Calculated properties

We ran HSE06 on AlGeSe3 (space group P-31m, No. 162) and found that its computed lowest direct bandgap is 2.54 eV and its computed band gap including spin-orbit coupling is 2.10 eV.

When lithium gallate (space group Pna2_1, No. 33) is calculated with HSE06, the formation energy per atom is -2.11 eV/atom.

When BaBAsO5 (space group P3_121, No. 152) is calculated with r2SCAN, the hydrostatic charge constant (dh) is 0.0 pC/N, the highest piezoelectric charge constant in shear is 4.3 pC/N, the highest piezoelectric coupling k² for thickness-shear vibration is 0.9 % and the thin-film sensor figure of merit (FOM) under substrate clamping is 3.45 GV/m.

We ran r2SCAN on Ba2NbN3 (space group C2/c, No. 15) and found that its bulk modulus B0 is 67 GPa.

We ran Boltzmann equation in PET-MAD, on a structure that the potential relaxed and DFT didn't, with Hg's mass set to 112.4 on ordered Hg0.2Cd0.8Te (space group I-4, No. 82) (temperature: 300, mass of: Hg, mass: 112.4) and found that its direction-averaged lattice thermal conductivity κ_lat at room temperature from the phonon BTE with a machine learning potential and one element's atomic mass altered is 2.82 W/mK, its phonon thermal conductivity κph in the best heat-conducting direction at room temperature with the mass of one atomic species altered (Boltzmann transport, machine learning interatomic potential) is 2.96 W/mK, its phonon thermal conductivity κph in the lowest-κ direction at room temperature, from the Boltzmann equation with an ML potential and a modified mass for one element is 2.56 W/mK, its ratio of maximum to minimum directional lattice thermal conductivity at room temperature from the Boltzmann transport equation with a machine learning potential and a modified atomic mass for one element is 1.16, its directionally averaged lattice thermal conductivity of the isotopically pure crystal at room temperature from the Boltzmann transport equation using a machine-learned interatomic potential, with a modified mass for one element is 2.84 W/mK and its mean frequency-normalised phonon broadening at room temperature from Boltzmann transport using an ML force field with one element's atomic mass artificially changed is 4.17 %.

We ran r2SCAN on Ti2P (space group P-62m, No. 189) and found that its mass per unit volume is 4.77 g/cm³, its formation energy with respect to competing phases is 13 meV atom⁻¹, its crystal binding energy relative to isolated atoms is 5.40 eV/atom and its density of states at the Fermi level is 0.90 per eV per atom. Experimentally, Ti2P (phase not stated) has a density of 4.67 g/cm³ (X-ray).

When Ru2Al3 (space group I4/mmm) is calculated with r2SCAN, the minimum over directions of the phonon-limited resistivity ρ at room temperature (r2SCAN, with SOC correction if any) is 6.44 uOhm cm.

We ran Boltzmann equation in r2SCAN on LaPaS4 (space group R-3m) and found that its wave-like tunneling fraction of the lattice thermal conductivity at room temperature from the Boltzmann transport equation with r2SCAN is 3.05 %, its anisotropy factor κ_lat(max)/κ_lat(min) at room temperature from the BTE with the r2SCAN meta-GGA is 1.19, its minimum principal component of κph(300 K) from the BTE at the r²SCAN level is 5.22 W/mK, its mean relative phonon linewidth at room temperature (BTE, r2SCAN) is 2.38 % and its average κL at room temperature (BTE, r2SCAN) is 5.87 W/mK.

When Ba2NdAlO5 (space group P2_1, No. 4) is calculated with the Bethe-Salpeter equation for an X-ray absorption spectrum (on r2SCAN's bands) (remark: at one of O's 5 sites), the BSE absorption cross-section at the first O K-edge peak is 1.62 Mb.

When a (111) slab of RbCO2N4 (space group P-1, No. 2) is calculated with r2SCAN, the E_surf is 0.12 J/m^2.

We ran r2SCAN+rVV10 on Y4Cu2AuSb8 (space group P-4m2) and found that its magnetization M is 0.00 Bohr magnetons per atom.

We ran PBEsol on the (110) surface of V3Fe (space group Pm-3n) (no spin) and found that its work function is 4.15 eV.

We ran r2SCAN with spin-orbit coupling, by independent particles and with the shift to HSE06's gap, where absorption reaches 1 per μm on Tl2AlF5 (space group P4/mmm) (gap: HSE06, wavelength: 589, thickness: 500) (remark: by direct transitions alone, 0.08 eV above the indirect gap) and found that its photon energy at α = 1 × 10⁴ cm⁻¹ including spin-orbit coupling (SOC) is 4.76 eV.

We ran phonons at Γ and the response to a field (r2SCAN) on spinel Y2MgSe4 and found that its total (electronic + ionic) dielectric constant passed to AMSET is 12.3 and its ħω_po is 31 meV.

When Sr2AuSb (space group Fm-3m, No. 225) is calculated with r2SCAN, the high-frequency dielectric constant ε∞ (r2SCAN) is 18.07.

When FeB2O4 (space group P-1) is calculated with r2SCAN+U, the phonon mean free path at 50% cumulative lattice thermal conductivity at room temperature (BTE, r2SCAN+U) is 25.3 nm and the relative weight of four-phonon processes in the scattering of heat-conducting phonons at room temperature (r2SCAN+U Boltzmann transport) is 7.0 %.